DFT results

Q: What does HSE give for a bismuth-on-phosphorus substitution (Bi_P) in PSn3Zr5 (No. 193) (1 in every 4 substituted)?
A: The energy of substitution is 3.47 eV.

Task: estimate the r²SCAN result for In substituting for Ge in CdGePAs (C2) (1 in 10).
Answer: energy of substitution 0.18 eV